- Nb2Se8Te (space group I422, #97): r2SCAN+rVV10 average Bader volume of Nb 12.9 Å³, average Bader volume of Te 37.1 Å³, average Bader volume of Se 28.0 Å³
- ordered Sb2Se1.5S1.5 (space group P2_1/m, #11): r2SCAN+rVV10 m_e*[010] 0.18 m_e, effective mass m_n* for electrons 7° away from the a axis 1.2 m_e, conduction-band effective mass at 7° from the normal to the (001) plane 2.6 m_e
- Cu8HfMg3 (space group P3m1, #156): r2SCAN spectral reflectance R(λ) at 450 nm 63 %, spectral reflectance R(λ) at 550 nm 69 %, spectral reflectance R(λ) at 633 nm 69 %, spectral reflectance R(λ) at 650 nm 70 %
- Na4O6 (space group Cc, #9): HSE06 calculated minimum vertical gap between the valence and conduction bands 0.28 eV
- HfTiAgAu (space group P4mm): r2SCAN Hf 5d orbital occupancy per atom 3.2, occupied Hf 5d band center relative to the Fermi level -2.10 eV, Ti 3d orbital occupancy per atom 2.9, occupied Ti 3d band center relative to the Fermi level -1.25 eV, Ag 4d orbital occupancy per atom 9.7, occupied Ag 4d band center relative to the Fermi level -5.28 eV
- gamma-AsNaSe2 (space group Pc, #7): r2SCAN+rVV10 electron band mass 0.55 m_e
- PtZr4 (space group I4/m, #87): r2SCAN Zr 4d orbital occupancy per atom 3.1, occupied Zr 4d band center relative to the Fermi level -1.61 eV, Pt 5d orbital occupancy per atom 8.9, occupied Pt 5d band center relative to the Fermi level -4.12 eV
- V6NiGa (space group Pm-3): r2SCAN CIELAB lightness L* 85, color coordinate a* -1, CIELAB yellow-blue coordinate b* 6, colour coordinate C* (CIELAB) 6
- Cs2PuO2Br4 (space group C2/m): r2SCAN+rVV10 E_above_hull 70 meV/atom, crystal binding energy relative to isolated atoms 3.96 eV per atom, mass density 4.98 g/cm^3, formation enthalpy with spin-orbit coupling -2.116 eV per atom
- O4Ti3 (space group Fmm2, #42): r2SCAN+U hole effective mass along the a axis 1.3 m_e, hole effective mass along c 12 m_e, b-axis hole effective mass 42 m_e
- Co2Nb2Pt (space group P4/mbm, #127): r2SCAN Nb 4d orbital occupancy per atom 4.3, occupied Nb 4d band center relative to the Fermi level -2.99 eV, Co 3d orbital occupancy per atom 7.8, occupied Co 3d band center relative to the Fermi level -2.28 eV, Pt 5d orbital occupancy per atom 8.8, occupied Pt 5d band center relative to the Fermi level -3.93 eV
- PdSe3Te4Y8 (space group R-3m, #166): r2SCAN+rVV10 DOS(E_F) 0.41 per eV per atom